First-principles data

cation-terminated In0.5Ga0.5As(001) capped with Al2O3, In atom (bonded to 1 O at 2.37 Å, 2 As at 2.77 to 2.79 Å and 1 Al at 2.79 Å; 1.4 Å from the defect's centre; 0.1 Å into the amorphous Al2O3 from the interface) at an O vacancy (charge 0; 0.8 Å into the amorphous Al2O3 from the interface) in a stack
functional: PBEsol ΔSCF on HSE06 geometries
remark: atoms' shifts narrowly missed their lab check; one small model of the interface; the alloy is an ordered stand-in; atoms move off their sites; includes this model's interface dipole
core-level In 3d binding-energy shift (relative to the mean line inside the In0.5Ga0.5As without the defect): 0.01 eV
initial-state part of the In 3d shift (relative to the mean line inside the In0.5Ga0.5As without the defect): -0.31 eV
final-state (screening) part of the In 3d shift (relative to the mean line inside the In0.5Ga0.5As without the defect): 0.32 eV

a-InGaZnO (In:Ga:Zn = 5:1:6), In atom (neighbours O at 2.11, 2.16, 2.17 and 2.21 Å; H at 1.77 Å; nearest metal Zn at 2.98 Å; 1.77 Å from the defect) at an O vacancy holding two H (charge 0; as two H on metals; the missing O was bonded to 1 In and 2 Zn; nearest metals Zn at 1.9 Å, In at 2.1 Å, Zn at 2.1 Å, Zn at 2.8 Å and Zn at 3.0 Å)
functional: LAK ΔSCF on r²SCAN geometries
remark: not checked against measurements; a learned potential made the glass; includes a lasting rearrangement of the glass
core-level In 3d binding-energy shift (relative to its element's mean in the defect-free film): -0.04 eV